Simulation summary

compound  symmetry  system  functional  volume [Å³/atom]
tetragonal BaScSiF  P4/nmm  -1.5% biaxial strain in the (100) plane  HISS  24.5